Simulation summary

optB88-vdW predicts that Lu2Co2Al (space group No. 71) has a density of states N(E) averaged over approximately EF ± 0.2 eV of 0.747 states/eV per atom.
MN15-L predicts that Nb3Te2 (space group I4/mmm) (-2% biaxial strain in the (001) plane) has a density of states N(E) averaged over approximately EF ± 0.2 eV of 0.426 states/eV per atom.
hybrid DFT (HSE06) gives eta-Ti3N2 (pressurized to 5 GPa) a density of states N(E) averaged over approximately EF ± 0.2 eV of 0.249 states/eV per atom.
optPBE-vdW predicts that CaPtMnSi2 (space group No. 119) has a density of states N(E) averaged over approximately EF ± 0.2 eV of 0.781 states/eV per atom, a spin polarisation in the vicinity of the Fermi level of -45.15 % and a highest spin magnetic moment among all atomic sites of 1.781 Bohr magnetons.
DFT (r2SCAN) predicts that Y2PdTe (space group R-3m) has a density of states N(E) averaged over approximately EF ± 0.2 eV of 0.623 states/eV per atom, a ⟨vF⟩ of 3.322 10⁵ m/s, a Drude plasma energy ħω_p averaged over directions of 2.887 eV, an ωp (basal plane) of 2.744 eV, a Drude plasma frequency for light polarized along c of 3.154 eV and a ρ0λ averaged over transport directions of 24.23 10⁻¹⁶ Ω m².
rVV10 predicts that ZrSn2Te6 (space group No. 12) has a density of states N(E) averaged over approximately EF ± 0.2 eV of 0.647 states/eV per atom.
r2SCAN+SOC gives Mo2BGa (space group P63/mmc) a density of states N(E) averaged over approximately EF ± 0.2 eV of 0.466 states/eV per atom.
hybrid DFT (HSE06) predicts that VTiSn2C4 (space group No. 156) (fixed HfTiSn2C4 cell) has a density of states N(E) averaged over approximately EF ± 0.2 eV of 0.195 states/eV per atom.
hybrid DFT (HSE06) predicts that Ca4AuGa (space group P4/mmm) (on the lattice of Sr4AuGa) has a density of states N(E) averaged over approximately EF ± 0.2 eV of 0.536 states/eV per atom.
HISS gives VZn3 (space group No. 225) a density of states N(E) averaged over approximately EF ± 0.2 eV of 0.176 states/eV per atom and a spin polarisation in the vicinity of the Fermi level of -5.15 %.
optB88-vdW+SOC gives BaLa2Mn (space group No. 160) a density of states N(E) averaged over approximately EF ± 0.2 eV of 1.418 states/eV per atom, a highest spin magnetic moment among all atomic sites of 1.772 Bohr magnetons and a largest single-atom μ_orb (magnitude) of 0.004 Bohr magnetons.
DFT (r2SCAN) predicts that L10 VIr has a density of states N(E) averaged over approximately EF ± 0.2 eV of 1.032 states/eV per atom and a ⟨vF⟩ of 4.577 10⁵ m/s.
vdW-DF-cx gives ordered In0.5Ga0.5Bi (space group No. 122) a density of states N(E) averaged over approximately EF ± 0.2 eV of 0.093 states/eV per atom.
rVV10 gives MoPt2Se4Te2 (space group No. 164) a density of states N(E) averaged over approximately EF ± 0.2 eV of 0.368 states/eV per atom, a spin polarisation in the vicinity of the Fermi level of 63.30 %, a VRH shear modulus G of 26.56 GPa, a Hill Young's modulus EH of 68.58 GPa, a second-order elastic constant C11 of 125.3 GPa and a second-order elastic constant C12 of 46.99 GPa.
hybrid DFT (HSE06) predicts that Mo7Ir (space group No. 200) (fixed Ta7Ir cell) (remark: doubtful) has a density of states N(E) averaged over approximately EF ± 0.2 eV of 0.846 states/eV per atom.
DFT (r2SCAN) gives Ti2NbMoAl4 (space group No. 47) a density of states N(E) averaged over approximately EF ± 0.2 eV of 0.503 states/eV per atom.
optB88-vdW gives GaGe (space group No. 8) a density of states N(E) averaged over approximately EF ± 0.2 eV of 0.244 states/eV per atom and a ⟨vF⟩ of 9.577 10⁵ m/s.
hybrid DFT (HSE06) gives WAl4 (space group No. 87) a density of states N(E) averaged over approximately EF ± 0.2 eV of 0.384 states/eV per atom.
hybrid DFT (HSE06) predicts that NbRuRhPt (space group Pmmm) has a density of states N(E) averaged over approximately EF ± 0.2 eV of 0.309 states/eV per atom and a ⟨vF⟩ of 7.468 10⁵ m/s.
DFT (r2SCAN) gives La2Ir2Cu (space group No. 71) a density of states N(E) averaged over approximately EF ± 0.2 eV of 0.578 states/eV per atom, a Drude plasma energy ħω_p averaged over directions of 4.052 eV and a ρ0λ averaged over transport directions of 15.72 10⁻¹⁶ Ω m².
DFT-PBEsol gives LiInCu4 (space group No. 216) a density of states N(E) averaged over approximately EF ± 0.2 eV of 0.435 states/eV per atom, a VRH shear modulus G of 37.67 GPa, a Hill Young's modulus EH of 101.1 GPa, a second-order elastic constant C11 of 142.9 GPa, a second-order elastic constant C12 of 87.92 GPa and a second-order elastic constant C44 of 46.55 GPa.
DFT-PBEsol gives Zr6HfAl (space group No. 187) a density of states N(E) averaged over approximately EF ± 0.2 eV of 0.793 states/eV per atom, a VRH shear modulus G of 40.37 GPa, a Hill Young's modulus EH of 106.9 GPa, a second-order elastic constant C11 of 151.3 GPa, a second-order elastic constant C12 of 76.73 GPa and a second-order elastic constant C13 of 69.19 GPa.
SCAN+rVV10 predicts that 1T-TiTe2 (+3% [1-100]/[11-20] shear strain) has a density of states N(E) averaged over approximately EF ± 0.2 eV of 0.432 states/eV per atom, a ⟨vF⟩ of 4.107 10⁵ m/s, a strain energy of 1.736 meV atom⁻¹ and a shear stress τ of 0.783 GPa.
r2SCAN+rVV10 predicts that VS (space group No. 8) (fixed NbS cell) has a density of states N(E) averaged over approximately EF ± 0.2 eV of 0.687 states/eV per atom, a ⟨vF⟩ of 1.524 10⁵ m/s, a spin polarisation in the vicinity of the Fermi level of 42.85 % and a highest spin magnetic moment among all atomic sites of 1.733 Bohr magnetons.
vdW-DF-cx gives In2SnSb (space group No. 160) a density of states N(E) averaged over approximately EF ± 0.2 eV of 0.459 states/eV per atom and a ⟨vF⟩ of 7.832 10⁵ m/s.
MN15-L predicts that ZrMoN (space group No. 129) (pressurized to 4 GPa) has a density of states N(E) averaged over approximately EF ± 0.2 eV of 0.389 states/eV per atom.
hybrid DFT (HSE06) gives Sc3TiIn4 (space group I4/mmm) a density of states N(E) averaged over approximately EF ± 0.2 eV of 0.286 states/eV per atom, a spin polarisation in the vicinity of the Fermi level of 45.22 % and a highest spin magnetic moment among all atomic sites of 1.550 Bohr magnetons.
BLYP predicts that YRhAl5 (space group No. 123) has a density of states N(E) averaged over approximately EF ± 0.2 eV of 0.275 states/eV per atom.
PBEsol+D3(BJ) gives BaCuP (space group No. 194) a density of states N(E) averaged over approximately EF ± 0.2 eV of 0.195 states/eV per atom.
DFT-PBEsol gives MgYIr4 (space group No. 216) a density of states N(E) averaged over approximately EF ± 0.2 eV of 0.915 states/eV per atom, a VRH shear modulus G of 70.26 GPa, a Hill Young's modulus EH of 190.1 GPa, a second-order elastic constant C11 of 270.0 GPa, a second-order elastic constant C12 of 188.4 GPa and a second-order elastic constant C44 of 101.0 GPa.
DFT (r2SCAN) predicts that Na3Au2I (space group No. 123) has a density of states N(E) averaged over approximately EF ± 0.2 eV of 0.117 states/eV per atom.
hybrid DFT (HSE06) predicts that CuIn4 (space group No. 221) (remark: doubtful) has a density of states N(E) averaged over approximately EF ± 0.2 eV of 0.353 states/eV per atom.